1. bare Cu(111), RuO4 adsorbed on a full inhibitor layer of (dimethylamino)dimethyl(octyl)silane (bound by SiMe2(nOct)(NMe2) → SiC12H28N* + ½ H2; 1.3 per nm²), 1.48 nm² cell: r2SCAN+rVV10 shortest distance from the molecule's O to the surface's Cu 1.97 Å, height of the precursor's Ru above the undisturbed layer's top heavy atom -4.0 Å, net Bader charge of the adsorbed molecule -2.16 e